First-principles data

crystal, symmetry, system, functional, remark, surface energy γ [J/m2]
tetragonal Fe2Ni3Cu, P4/mmm, "(110) surface, d_slab = 10.5 Å", DFT-r2SCAN, -, 2.4
Ti4AgAl5, P4/mmm, "(110) surface, 6.0 Å film", DFT-PBEsol, -, 1.8
hexagonal YbZnSn, P63mc, "(10-10) surface, d_slab = 8.0 Å", DFT-HSE06, doubtful: it includes the strain energy of another functional's geometry, 1.2
tetragonal BaScSi, P4/nmm, "(100) surface, d_slab = 11.9 Å", DFT-r2SCAN, -, 0.9